{"formula": "cubic ordered Ga0.25Al0.75P", "sg": "P-43m", "case": "W substituting for Al, alloy with an ordered atomic arrangement", "xc": "DD-RSH-CAM", "remark": "a charge may not be stable", "max. stable charge state q [e]": 2}
{"formula": "gallium antimonide-I", "case": "Ag substituting for Ga", "xc": "DD-RSH-CAM", "remark": "a further charge may be stable", "max. stable charge state q [e]": 0.00, "lowest stable charge state [e]": -2}
{"formula": "Aurivillius-phase strontium bismuth tantalate", "sg": "Cmc2_1", "case": "Be substituting for Bi", "xc": "r2SCAN with HSE06 band edges", "remark": "a further charge may be stable; this method missed its lab check", "max. stable charge state q [e]": 3, "lowest stable charge state [e]": -1}
{"formula": "cubic ordered Mg0.75Cd0.25Te", "sg": "P-43m", "case": "B substituting for Cd, alloy with an ordered atomic arrangement", "xc": "DD-RSH-CAM", "remark": "a further charge may be stable; this method missed its lab check", "max. stable charge state q [e]": 1, "lowest stable charge state [e]": -1}
{"formula": "cubic ordered Mg0.125Zn0.875Se", "sg": "F-43m", "case": "Bi substituting for Zn, alloy with ordered site occupancy, 4b crystallographic site with 4 adjacent selenium atoms, 2.47 Å away on average", "xc": "r2SCAN with HSE06 band edges", "remark": "a further charge may be stable", "max. stable charge state q [e]": 1, "lowest stable charge state [e]": 0.00}
{"formula": "rhombohedral Bi2Se3", "sg": "R-3m", "case": "Fe on Bi's site", "xc": "r2SCAN+rVV10 with HSE06 band edges", "remark": "a further charge may be stable; this method missed its lab check", "max. stable charge state q [e]": 0.00, "lowest stable charge state [e]": -1}
{"formula": "monoclinic Al7BN8", "sg": "Cm", "case": "Er substituting for Al, alloy with ordered site occupancy, 4b crystallographic site with 4 adjacent nitrogen atoms, 1.90 Å away on average", "xc": "r2SCAN with HSE06 band edges", "remark": "a further charge may be stable", "max. stable charge state q [e]": 2}
{"formula": "triclinic ordered GeSe0.75S0.25", "sg": "P-1", "case": "Mo substituting for Ge, ordered alloy, 2i site coordinated by 1 S and 2 Se, mean distance 2.53 Å", "xc": "r2SCAN+rVV10 with HSE06 band edges", "max. stable charge state q [e]": 1}
{"formula": "monoclinic BiSbTe3", "sg": "P2/m", "case": "Au interstitial defect, alloy with an ordered atomic arrangement", "xc": "r2SCAN+rVV10 with HSE06 band edges", "remark": "a lower state may be missing; a further charge may be stable; this method missed its lab check", "max. stable charge state q [e]": 1, "lowest stable charge state [e]": 0.00}
{"formula": "cubic ordered AlSb0.125As0.875", "sg": "F-43m", "case": "K interstitial defect, alloy with an ordered atomic arrangement", "xc": "DD-RSH-CAM", "remark": "a lower state may be missing; this method missed its lab check", "max. stable charge state q [e]": 1, "lowest stable charge state [e]": 0.00}
{"formula": "wurtzite CdS", "sg": "P63mc", "case": "Pd on Cd's site", "xc": "HSE06 hybrid DFT", "max. stable charge state q [e]": 1, "lowest stable charge state [e]": -1}
{"formula": "rhombohedral Bi2Te3", "sg": "R-3m", "case": "Ag on Bi's site", "xc": "DD-RSH-CAM", "remark": "a further charge may be stable; this method missed its lab check", "max. stable charge state q [e]": 0.00, "lowest stable charge state [e]": -2}
{"formula": "tetragonal ordered Mg0.5Zn0.5Se", "sg": "P-4m2", "case": "Ru substituting for Mg, alloy with an ordered atomic arrangement", "xc": "DD-RSH-CAM", "max. stable charge state q [e]": 2, "lowest stable charge state [e]": -1}
{"formula": "B-tantalum pentoxide", "sg": "C2/c", "case": "Fe substituting for Ta", "xc": "DD-RSH-CAM", "remark": "a further charge may be stable; this method missed its lab check", "max. stable charge state q [e]": 1, "lowest stable charge state [e]": -3}
{"formula": "Ga7AlAs8", "sg": "F-43m", "case": "Rh on Ga's site, an ordered alloy, on the 4a site with 4 As neighbours at a mean 2.46 Å", "xc": "r2SCAN with HSE06 band edges", "remark": "a charge may not be stable", "max. stable charge state q [e]": 2, "lowest stable charge state [e]": -2}
{"formula": "orthorhombic tantalum(V) nitride", "case": "Au interstitial defect", "xc": "r2SCAN with HSE06 band edges", "remark": "a further charge may be stable; a lower state may be missing", "max. stable charge state q [e]": 3, "lowest stable charge state [e]": 1}